crystal; system; theory; remark; impurity segregation energy from the most stable site in the ruthenium bulk (negative if the impurity is bound) [eV]
O interstitial at the asymmetric 77° (9 -5 -4 -3)/(-3 8 -5 -7) grain boundary in hcp Ru; MLFF-screened site, rank 110 out of 116 counting from the most stable, areal solute concentration 1.09 atoms/nm²; r2SCAN meta-GGA; not checked against measurements; -0.04